Task: estimate the DFT-r2SCAN result for the (001) face of FeB (iron monoboride) (Cmcm) (FeB-terminated, with FeB beneath).
Answer: surface energy 3.18 J/m²

Q: What does DFT-r2SCAN give for the (100) surface of Zr4BN2 (Cmcm) (ending in Zr4BN2 over Zr4BN2)?
A: The surface energy is 2.61 J/m².

Q: What does r2SCAN+rVV10 give for the (10-12) surface of CdTe (P6422) (ending in CdTe over CdTe and CdTe)?
A: The surface energy is 0.34 J/m².

Q: What does DFT-r2SCAN give for a CrB-type tantalum monoboride(010) slab (Ta-terminated, with B beneath)?
A: The surface energy is 4.10 J/m².